DFT results

r2SCAN run on Sn9TiO20 (C2/m) finished: valence-band separation E_v1 − E_v2 = 0.40 eV
r2SCAN+rVV10 run on C18H14F4N2O2 (P-1) finished: valence-band separation E_v1 − E_v2 = 0.87 eV
r2SCAN run on Ac2ZnTiO6 (P4mm) finished: valence-band separation E_v1 − E_v2 = 0.93 eV
r2SCAN+rVV10 run on C16H13N3O3 (R3) finished: valence-band separation E_v1 − E_v2 = 0.01 eV
r2SCAN+rVV10 run on beta-bismuth(I) iodide (C2/m) finished: valence-band separation E_v1 − E_v2 = 0.31 eV
r2SCAN run on CaCsH2F (P4/mmm) finished: valence-band separation E_v1 − E_v2 = 0.00 eV
r2SCAN run on lanthanum hydride oxide (P4/nmm) finished: valence-band separation E_v1 − E_v2 = 0.35 eV
r2SCAN run on SrGa2S4 (Fddd) finished: valence-band separation E_v1 − E_v2 = 0.00 eV
r2SCAN+rVV10 run on RbCs2OCl (Cmcm) finished: valence-band separation E_v1 − E_v2 = 0.00 eV
r2SCAN+rVV10 run on ZnAgRbSe2 (Cmme) finished: valence-band separation E_v1 − E_v2 = 0.39 eV
r2SCAN run on Ti8Zn2CaO19 (P1) finished: valence-band separation E_v1 − E_v2 = 0.04 eV
r2SCAN+rVV10 run on Cu3RbSe2 (P-3m1) finished: valence-band separation E_v1 − E_v2 = 0.00 eV
r2SCAN+rVV10 run on Sn2Tl2S3 (C2/c) finished: valence-band separation E_v1 − E_v2 = 0.00 eV
r2SCAN+rVV10 run on HgCu2SiTe3Se (Cm) finished: valence-band separation E_v1 − E_v2 = 0.05 eV
r2SCAN run on NaLaTiO4 (P4/nmm) finished: valence-band separation E_v1 − E_v2 = 0.00 eV
r2SCAN run on Bi2ScO4I (P4/mmm) finished: valence-band separation E_v1 − E_v2 = 0.30 eV